* rock-salt VC in Fm-3m, +1.6% biaxial strain in the (001) plane: RPBE lowest ω_opt(Γ) (< 0 if imaginary) 473.3 cm^-1
* SiGe in P3m1: PBE lowest ω_opt(Γ) (< 0 if imaginary) 55.55 cm^-1
* Cd3SeTe2 in P3m1, at 3 GPa: PET-MAD-S 1.6 (machine-learned potential) lowest ω_opt(Γ) (< 0 if imaginary) 23.06 cm^-1
* SrAlSnH in P3m1: PBEsol lowest ω_opt(Γ) (< 0 if imaginary) 110.6 cm^-1
* TiNbGe2Si2 in C2: MACE-MPA-0 (machine-learned potential) lowest ω_opt(Γ) (< 0 if imaginary) 132.1 cm^-1
* Y2NiAlO6 in R-3: SevenNet-0 (machine-learned potential) lowest ω_opt(Γ) (< 0 if imaginary) -76.39 cm^-1
* InGaS2 in R3m, fixed InGaSe2 cell: SevenNet-l3i5+D3(BJ) (machine-learned potential) lowest ω_opt(Γ) (< 0 if imaginary) 45.22 cm^-1
* cubic perovskite YAlO3 in Pm-3m: PBEsol lowest ω_opt(Γ) (< 0 if imaginary) -80.07 cm^-1